Simulation summary

HfSnO4 in Cmmm, +2.4% [100] uniaxial strain, lateral dimensions fixed by HSE06@PBE -> calculated minimum direct energy gap 3.926 eV
RhCo6Ni5 in P3m1, +1.6% [0001] uniaxial strain by DFT-PBE -> net spin moment 1.19 μB/atom
CdMnNb2O7 in Ima2 by PBE+U -> maximum site-projected spin moment 4.650 μ_B
PtCu in P4/mmm by MEAM (force field) (remark: without LO-TO splitting) -> maximum zone-center phonon frequency (no LO-TO splitting) 186 cm-1
Sr2NbSnO6 in I4/m by DFT-PBE (remark: doubtful: it includes the strain energy of another functional's geometry) -> E_form -2.52 eV per atom
Na2GaAlO4 in P-3m1 by DFT-PBEsol -> effective mass of electrons 0.29 m_0
In8Te4Se3S in P3m1 by r²SCAN+rVV10 -> calculated minimum direct energy gap 0.384 eV
Mo4As3P in C2, (100) biaxial strain, ε = +0.5% by DFT (LDA) -> longest Mo–X distance (X = first-shell neighbor) 2.559 Å, out-of-plane strain normal to (100) -0.281 %
MnFePtNi5 in P4/mmm, (100) biaxial strain, ε = -1.5% by vdW-DF-cx -> average DOS within approximately ±0.2 eV of the Fermi level 0.846 states/eV per atom, spin polarization near EF -27.59 %, maximum site-projected spin moment 3.241 μ_B
LiNaClBr in R3m by DFT-PBE -> calculated bandgap energy 4.48 eV
Mo2SSe3 in P3m1 by rSCAN -> mh* (harmonic average over directions) 0.887 m_0
BeO in P42/mnm, +1% biaxial strain in the (001) plane by DFT-PBE -> energy difference ΔE with respect to the unstrained lattice 1.787 meV per atom, average in-plane normal stress (+ tensile, − compressive) 3.942 GPa